Task: estimate the r2SCAN result for Sm2SnS5 [No. 55].
Answer: RMS atomic displacement (Sm, a axis, 298 K) 0.097 Å, RMS atomic displacement (Sm, b axis, 298 K) 0.080 Å, Sm c-axis RMS displacement at 298 K 0.071 Å, RMS atomic displacement (Sn, a axis, 298 K) 0.090 Å, RMS atomic displacement (Sn, b axis, 298 K) 0.079 Å and Sn c-axis RMS displacement at 298 K 0.073 Å

Task: estimate the r2SCAN+rVV10 result for NbSe2Br2 [No. 12].
Answer: RMS atomic displacement (Br, a axis, 298 K) 0.108 Å, RMS atomic displacement (Br, b axis, 298 K) 0.110 Å and Br c-axis RMS displacement at 298 K 0.114 Å

Task: estimate the r2SCAN result for AlB2-type manganese diboride.
Answer: Mn c-axis RMS displacement at 298 K 0.062 Å, √⟨u_⊥c²⟩ of Mn at 298 K 0.061 Å, B c-axis RMS displacement at 298 K 0.069 Å and √⟨u_⊥c²⟩ of B at 298 K 0.057 Å

Task: estimate the r2SCAN result for CsNi(CN)2Cl [No. 139].
Answer: N c-axis RMS displacement at 298 K 0.172 Å, √⟨u_⊥c²⟩ of N at 298 K 0.124 Å, Cl c-axis RMS displacement at 298 K 0.139 Å and √⟨u_⊥c²⟩ of Cl at 298 K 0.157 Å

Task: estimate the r2SCAN+rVV10 result for Rb3PbCl5 [No. 62].
Answer: RMS atomic displacement (Cl, a axis, 298 K) 0.176 Å, RMS atomic displacement (Cl, b axis, 298 K) 0.158 Å and Cl c-axis RMS displacement at 298 K 0.156 Å

Task: estimate the r2SCAN result for YZn5 [No. 191].
Answer: Y c-axis RMS displacement at 298 K 0.099 Å, √⟨u_⊥c²⟩ of Y at 298 K 0.088 Å, Zn c-axis RMS displacement at 298 K 0.082 Å and √⟨u_⊥c²⟩ of Zn at 298 K 0.103 Å

Q: What does r2SCAN give for gallium tantalate [No. 33]?
A: The RMS atomic displacement (Ga, a axis, 298 K) is 0.071 Å, the RMS atomic displacement (Ga, b axis, 298 K) is 0.068 Å, the Ga c-axis RMS displacement at 298 K is 0.061 Å, the RMS atomic displacement (Ta, a axis, 298 K) is 0.060 Å, the RMS atomic displacement (Ta, b axis, 298 K) is 0.058 Å and the Ta c-axis RMS displacement at 298 K is 0.057 Å.

Q: What does r2SCAN give for NaSr2PuO6 [No. 14]?
A: The RMS atomic displacement (Pu, a axis, 298 K) is 0.068 Å, the RMS atomic displacement (Pu, b axis, 298 K) is 0.067 Å, the Pu c-axis RMS displacement at 298 K is 0.067 Å, the RMS atomic displacement (O, a axis, 298 K) is 0.104 Å, the RMS atomic displacement (O, b axis, 298 K) is 0.103 Å and the O c-axis RMS displacement at 298 K is 0.106 Å.

Q: What does r2SCAN+rVV10 give for CuPdF4 [P21/c]?
A: The RMS atomic displacement (Cu, a axis, 298 K) is 0.088 Å, the RMS atomic displacement (Cu, b axis, 298 K) is 0.108 Å, the Cu c-axis RMS displacement at 298 K is 0.136 Å, the RMS atomic displacement (Pd, a axis, 298 K) is 0.085 Å, the RMS atomic displacement (Pd, b axis, 298 K) is 0.100 Å and the Pd c-axis RMS displacement at 298 K is 0.109 Å.

Task: estimate the r2SCAN result for Nb5Pd4P4 [No. 87].
Answer: Nb c-axis RMS displacement at 298 K 0.072 Å, √⟨u_⊥c²⟩ of Nb at 298 K 0.066 Å, Pd c-axis RMS displacement at 298 K 0.069 Å, √⟨u_⊥c²⟩ of Pd at 298 K 0.074 Å, P c-axis RMS displacement at 298 K 0.063 Å and √⟨u_⊥c²⟩ of P at 298 K 0.070 Å

Q: What does r2SCAN+rVV10 give for BaGa2Te4 [No. 66]?
A: The RMS atomic displacement (Ba, a axis, 298 K) is 0.151 Å, the RMS atomic displacement (Ba, b axis, 298 K) is 0.116 Å, the Ba c-axis RMS displacement at 298 K is 0.120 Å, the RMS atomic displacement (Ga, a axis, 298 K) is 0.103 Å, the RMS atomic displacement (Ga, b axis, 298 K) is 0.128 Å and the Ga c-axis RMS displacement at 298 K is 0.131 Å.

Q: What does r2SCAN+U give for NiNb2O6 [Pbcn]?
A: The RMS atomic displacement (Ni, a axis, 298 K) is 0.070 Å, the RMS atomic displacement (Ni, b axis, 298 K) is 0.069 Å, the Ni c-axis RMS displacement at 298 K is 0.064 Å, the RMS atomic displacement (Nb, a axis, 298 K) is 0.061 Å, the RMS atomic displacement (Nb, b axis, 298 K) is 0.061 Å and the Nb c-axis RMS displacement at 298 K is 0.058 Å.

Task: estimate the r2SCAN result for Ta4FeP [No. 124].
Answer: Ta c-axis RMS displacement at 298 K 0.061 Å, √⟨u_⊥c²⟩ of Ta at 298 K 0.058 Å, Fe c-axis RMS displacement at 298 K 0.063 Å, √⟨u_⊥c²⟩ of Fe at 298 K 0.065 Å, P c-axis RMS displacement at 298 K 0.063 Å and √⟨u_⊥c²⟩ of P at 298 K 0.062 Å

Task: estimate the r2SCAN+U result for Na2NiO2 [No. 36].
Answer: RMS atomic displacement (O, a axis, 298 K) 0.079 Å, RMS atomic displacement (O, b axis, 298 K) 0.091 Å and O c-axis RMS displacement at 298 K 0.104 Å

Task: estimate the r2SCAN+U result for MnOF [No. 12].
Answer: RMS atomic displacement (Mn, a axis, 298 K) 0.086 Å, RMS atomic displacement (Mn, b axis, 298 K) 0.059 Å, Mn c-axis RMS displacement at 298 K 0.061 Å, RMS atomic displacement (O, a axis, 298 K) 0.117 Å, RMS atomic displacement (O, b axis, 298 K) 0.062 Å and O c-axis RMS displacement at 298 K 0.069 Å

Task: estimate the r2SCAN result for A-type samarium oxide.
Answer: Sm c-axis RMS displacement at 298 K 0.069 Å, √⟨u_⊥c²⟩ of Sm at 298 K 0.071 Å, O c-axis RMS displacement at 298 K 0.089 Å and √⟨u_⊥c²⟩ of O at 298 K 0.088 Å